According to DFT-PBEsol, PdCuNiSn₂ (space group P3m1) has a density of states within about 0.2 eV of the Fermi level of 0.346 states/eV per atom, a shear modulus (Hill average) of 37.65 GPa, a Young's modulus (Hill average) of 102.8 GPa, an elastic constant C11 of 179.5 GPa, an elastic constant C12 of 111.0 GPa and an elastic constant C13 of 87.38 GPa.

At the r²SCAN+SOC level, NaIr₂ (space group Fd-3m) shows a density of states within about 0.2 eV of the Fermi level of 1.012 states/eV per atom.

According to r²SCAN+SOC, Y₄CS₃ (space group I4/mmm) has a density of states within about 0.2 eV of the Fermi level of 0.294 states/eV per atom.

At the MS2 level, CdSc₂ZrO (space group P4/mmm) (in the MgSc₂ZrO lattice) shows a density of states within about 0.2 eV of the Fermi level of 0.576 states/eV per atom.

According to DFT (LDA), HfAuCu₄ (space group F-43m) has a density of states within about 0.2 eV of the Fermi level of 0.522 states/eV per atom.

At the rev-vdW-DF2 level, GeP (space group R3m) (in the SiP lattice) shows a density of states within about 0.2 eV of the Fermi level of 0.062 states/eV per atom.

According to AM05, ZrMo₂AlN₄ (space group P3m1) (in the WMo₂AlN₄ lattice) has a density of states within about 0.2 eV of the Fermi level of 0.520 states/eV per atom.

According to TM, Sc4PSe3 (space group Pm-3m) (-2% biaxial strain in the (111) plane) (remark: doubtful) has a density of states within about 0.2 eV of the Fermi level of 0.446 states/eV per atom.

According to DFT (LDA), Mg2ScPd3 (space group P4/mmm) (+3% uniaxial strain along [110], other dimensions held) has a density of states within about 0.2 eV of the Fermi level of 0.477 states/eV per atom.

At the DFT-r2SCAN level, PdNi (space group Pm-3m) shows a density of states within about 0.2 eV of the Fermi level of 0.938 states/eV per atom, a mean Fermi velocity of 4.314 10⁵ m/s, a spin polarisation near the Fermi level of -76.76 % and a largest spin moment on one atom of 0.953 μB.

At the DFT-PBEsol level, CaNi₂InZn₂ (space group P-3m1) shows a density of states within about 0.2 eV of the Fermi level of 0.416 states/eV per atom, a shear modulus (Hill average) of 37.25 GPa, a Young's modulus (Hill average) of 95.44 GPa, an elastic constant C11 of 167.7 GPa, an elastic constant C12 of 64.25 GPa and an elastic constant C13 of 45.74 GPa.

According to AM05, NbPt3 (space group Pm-3m) (on the lattice of NbRh3) has a density of states within about 0.2 eV of the Fermi level of 1.209 states/eV per atom and a mean Fermi velocity of 2.831 10⁵ m/s.

According to r²SCAN+rVV10, Sc₂Au₄ZnGa (space group P4/mmm) (in the Sc₂Rh₄ZnGa lattice) has a density of states within about 0.2 eV of the Fermi level of 0.393 states/eV per atom.

At the OFR2 level, TiNbVW (space group F-43m) (under 3 GPa) shows a density of states within about 0.2 eV of the Fermi level of 1.634 states/eV per atom and a mean Fermi velocity of 3.831 10⁵ m/s.

According to HISS, MnAl (space group P4/mmm) (at 5 GPa) has a density of states within about 0.2 eV of the Fermi level of 0.271 states/eV per atom, a spin polarisation near the Fermi level of -55.07 % and a largest spin moment on one atom of 3.991 μB. Experiment gives MnAl (τ, P4/mmm) at ambient pressure an ordered moment of 1.94 μB (for Mn).

At the DFT (LDA) level, Ru2Ni (space group P-3m1) (+2.4% biaxial strain in the (0001) plane, other dimensions held) shows a density of states within about 0.2 eV of the Fermi level of 1.468 states/eV per atom and a mean Fermi velocity of 3.459 10⁵ m/s.

According to DFT (LDA), V₃N (space group P6₃22) has a density of states within about 0.2 eV of the Fermi level of 1.135 states/eV per atom.

At the AM05 level, SrPdP (space group P-6m2) shows a density of states within about 0.2 eV of the Fermi level of 0.417 states/eV per atom and a mean Fermi velocity of 6.501 10⁵ m/s.

According to DFT-PBEsol, W₃Cr (space group Fm-3m) has a density of states within about 0.2 eV of the Fermi level of 0.546 states/eV per atom, a shear modulus (Hill average) of 143.4 GPa, a Young's modulus (Hill average) of 372.5 GPa, an elastic constant C11 of 530.8 GPa, an elastic constant C12 of 196.2 GPa and an elastic constant C44 of 129.4 GPa.

According to HISS, Mo3AlGa2Sb3 (space group Fmm2) (-2.4% biaxial strain in the (100) plane) has a density of states within about 0.2 eV of the Fermi level of 0.045 states/eV per atom, an energy relative to the unstrained cell of 27.71 meV/atom and a mean in-plane stress, positive in tension of -11.77 GPa.

At the DFT-PBEsol level, Cs2SrPbBi2 (space group P-4m2) shows a density of states within about 0.2 eV of the Fermi level of 0.250 states/eV per atom, a shear modulus (Hill average) of 5.02 GPa, a Young's modulus (Hill average) of 13.62 GPa, an elastic constant C11 of 24.92 GPa, an elastic constant C12 of 10.34 GPa and an elastic constant C13 of 12.60 GPa.

At the rVV10 level, TaWSe₃Te (space group P3m1) (biaxially strained by +3% in the (0001) plane) shows a density of states within about 0.2 eV of the Fermi level of 0.518 states/eV per atom, an energy relative to the unstrained cell of 21.55 meV/atom and a mean in-plane stress, positive in tension of 4.782 GPa.

According to SG4, CaPt₂GaGe (space group I4mm) has a density of states within about 0.2 eV of the Fermi level of 0.462 states/eV per atom.

At the AM05 level, Au₂Sb (space group Fm-3m) shows a density of states within about 0.2 eV of the Fermi level of 0.334 states/eV per atom and a mean Fermi velocity of 8.529 10⁵ m/s.